First-principles data

Task: estimate the r2SCAN+rVV10 result for Sb-doped 2H-MoS2 (P63/mmc) with 1% of S sites substituted (3.7×10²⁰ cm⁻³) (periodically doped layered bulk, dopants neutral, r2SCAN+rVV10 cell kept as before doping) (remark: not checked against measurements).
Answer: average relative change in lattice parameter for an unconstrained cell 0.066 %, (c − c₀)/c₀ expected on cell optimisation -0.129 %, lattice strain perpendicular to the c axis upon cell relaxation 0.164 %, solute lattice expansion coefficient (linear strain per solute number density) 1.79 Å^3 and calculated band gap change due to dopant-induced lattice strain alone -0.010 eV

Task: estimate the ωB97M-V//ωB97X-D3(BJ) result for the gas-phase dissociation Ti(NMe2)3⁺ → Ti(NMe2)2 + NMe2⁺ (rearranged) (remark: not checked against measurements).
Answer: dissociation energy at 0 K 3.57 eV

Q: What does harmonic transition-state theory on optB88-vdW//rev-vdW-DF2 give for dissociation of adsorbed Si3H8 into SiH3SiH2SiH2* and H* on the Ru/Si-terminated (110) surface of CsCl-type RuSi at an extra Si precoverage of 14.4 nm⁻² (periodic surface cell of 0.97 square nanometres) (remark: the same calculation in rev-vdW-DF2 missed its lab check on clean surfaces' barriers)?
A: The log10(k_f/s⁻¹) at 200 °C is 4.8, the log10(k_f/s⁻¹) at 300 °C is 6.1, the log10(k_f/s⁻¹) at 400 °C is 7.0 and the log10 of the reactive sticking coefficient at 300 °C is -5.3.

Task: estimate the TASK result for an N dangling bond (backed by two Si) with S in place of the N near the interface of Si3N4 on Si(001) (0.4 Å into the amorphous Si3N4 from interface 1) (remark: one site in one model; one charge is only metastable; the glass itself may hold the carrier; its depth differs with its charge; the same calculation in HSE06 missed its lab check).
Answer: E(+2/+1) − E_V, with E_V of Si -0.55 eV

Q: What does r2SCAN meta-GGA give for an O atom (bonded to 4 Zn; 2.57 Å from the defect) at an O vacancy holding two H (charge +2; as one H on metal and a hydroxyl; the missing O was bonded to 4 Zn; nearest metals Zn at 1.9 Å, Zn at 1.9 Å, Zn at 2.3 Å, Zn at 2.9 Å and Zn at 3.1 Å) in amorphous gallium zinc oxide with an atomic Ga:Zn ratio of 1:5 (remark: not checked against measurements; a learned potential made the glass; without the cell's charged background, about 0.2 eV higher per unit of positive charge; with the core hole its sign may differ)?
A: The O 1s BE shift (initial state only) vs. mean O BE of the defect-free film is -0.04 eV and the O 1s BE shift (initial state only, same atom, defective minus pristine) is 0.07 eV.

Task: estimate the LAK on r2SCAN geometries result for an O atom (bonded to 3 Ga; 3.73 Å from the defect) at interstitial H (charge -1; as H on metal; nearest metals Ga at 1.6 Å, Ga at 2.8 Å, Ga at 2.9 Å, Ga at 3.0 Å and Ga at 3.2 Å) in Ga2O3 in the amorphous phase (remark: such values missed their lab check; a learned potential made the glass; usually not the lowest form at this charge).
Answer: C_Q (e²qQ/h) of ¹⁷O 3.64 MHz

Task: estimate the r2SCAN meta-GGA result for IrSi in #62 (MnP prototype, b < a < c setting, pure shear stress on (100) along [010], other strains free to relax) (remark: this method missed its lab check).
Answer: τ_ideal (true shear stress, first peak) 8.49 GPa and ideal-strength-to-shear-modulus ratio 0.082

Task: estimate the PBEsol ΔSCF on r2SCAN+rVV10 geometries result for a C atom (in C14H17Ru; bonded to 2 H and 2 C; one of 2 alike) of reacted Ru(EtCp)2 (split into C14H17Ru (on Ta) and H (on Ta)) on pristine Ta(110) (adsorbate coverage of 0.81 per nm²) (remark: its lab check passed, but had no case like this; other products may be lower; a charge-transfer final state, so the main line may lie higher).
Answer: C 1s BE (vs. E_F, one-point calibration to experiment) 285.27 eV

Q: What does r2SCAN+rVV10 give for RuCp2 adsorbed on bare diamond(100), with symmetric dimers (2×1) (intact molecule, surface coverage 0.99 nm^-2) (remark: partly dissociated, with a bond stretched by over 18%; at best metastable, as a reacted form is lower in r2SCAN+rVV10)?
A: The distortion energy of the surface on adsorption is 3.83 eV, the deformation energy of the adsorbate is 10.73 eV, the interaction energy between the deformed adsorbate and the deformed surface is -18.96 eV and the non-local van der Waals contribution to the adsorption energy is -1.04 eV.

Q: What does ωB97M-V//ωB97X-D3(BJ) give for the gas-phase formation of TaBr4Cl and BBrCl2 from TaBr5 and BCl3 via ligand exchange (remark: not checked against measurements)?
A: The 298 K enthalpy of the transition structure for elementary step 1 of 2 on the singlet PES relative to infinitely separated reactants is 1.3 kJ mol⁻¹.

Q: What does harmonic transition-state theory on r2SCAN+rVV10//rev-vdW-DF2 give for the reaction (CH3)2NNH2* → N(CH3)2* + NH2* on Ir(111) precovered with 2.9 PF3 per nm² (1.03 nm² cell) (remark: the same calculation in rev-vdW-DF2 missed its lab check on clean surfaces' barriers; may be too fast, as any rise to the separated fragments isn't counted)?
A: The log10(k_f/s⁻¹) at 200 °C is 10.3, the log10(k_f/s⁻¹) at 300 °C is 10.8 and the log10(k_f/s⁻¹) at 400 °C is 11.2.

Q: What does DD-r2SCAN + one-dimensional multiphonon theory with HSE06 coupling give for the complex formed by an O monovacancy and substitutional Sc on the Hf site (VO–ScHf) in m-HfO2 (O site type: 3 × Hf at mean 2.08 Å, spin polarization 1 μB at q = 0 and 0 μB at q = -1, metastable minimum used for q = -1) (remark: other routes probably dominate; such values missed their lab check badly, and real capture can be far faster)?
A: The σ_n(T = 300 K) for direct multiphonon capture of an electron at a defect of charge 0 is 6.4e-18 cm².

Task: estimate the HSE06 band edges on the r2SCAN+rVV10 line-up result for a shorted capacitor of polar (Pca21) Hf0.5Zr0.5O2 (001) between Ti-ended TiN(111) electrodes (8 cation planes thick, ordered alloy, rock-salt TiN strained to fit the film, abrupt single-domain model, polarization counted from cubic fluorite, with Sc in place of all the outermost cations and 1/2 O removed for each outermost cation at its top interface, polarized toward the top interface) (remark: this method missed its lab check; electrons in the film probably pin an interface's barrier; the film became distorted at an interface).
Answer: electron SBH at the interface on the tail side of the polarization vector 1.26 eV, Φ_n (P pointing toward the interface) 0.78 eV, hole Schottky barrier height with polarization pointing away from the interface 4.49 eV and p-type SBH (polarization into the interface) 4.97 eV

Task: estimate the B2GP-PLYP-D3(BJ)//ωB97X-D3(BJ) result for the gas-phase ion-pair formation e⁻ + SiH(NMe2)3 → SiH(NMe2)2⁻ + NMe2⁺ (rearranged) + e⁻ (remark: not checked against measurements).
Answer: reaction threshold energy from thermochemistry at 0 K 8.92 eV

Q: What does r2SCAN+rVV10 give for the reaction Ga-O + NH3 → Ga-NH2 + H-O of one molecule with one Ga-O bond in amorphous InGaZnO4 (at one 1.84 Å bond picked as typical, with the attacked Ga bonded to 4 O, and the leaving O to 2 Ga and 1 Zn at angles of 118° and 122° to the bond, in the product) (remark: a learned potential made the glass; other bonds change too; the attacked bond doesn't fully break)?
A: The QTAIM charge of the attacked Ga center is 1.89 e, the Bader charge on the leaving O atom is -1.28 e, the Bader charge on the N atom of the molecule is -1.44 e and the Bader charge on the transferred H atom is 0.63 e.

Task: estimate the DFT-LDA result for polar Pca2₁ Hf0.5Zr0.5O2 containing Ba on 6.25% of cation sites together with compensating O-site vacancies on 3.12% of O sites (biaxially strained (-2%) (001) film, single Hf15Zr15Ba2O62 SQS, coherent polarization reversal, O-crossing path through Pbcm (cation planes traversed)) (remark: not checked against measurements).
Answer: polarization switching barrier 118.2 meV per formula unit, energy of the switched state relative to the initial state, with the dopant sites unchanged -0.7 meV per formula unit and half of the polarisation reversal 2P_s along the c-axis 58.9 μC/cm²